Simulation summary

Task: estimate the r2SCAN on HSE06 geometries result for the iron-beryllium pair (Fe_Ga–Beᵢ) in wurtzite gallium nitride (P6₃mc, hexagonal) (charge +2, spin 5/2, about Cs symmetry, nucleus: Ga with 4 N at 1.94 to 1.96 Å, 3.19 Å from the atom with the most spin, mean of 2 alike).
Answer: nuclear quadrupole coupling constant (NQCC) of gallium-69 5.58 MHz and spin-up minus spin-down electron count in the atom's Voronoi cell 0.011 electrons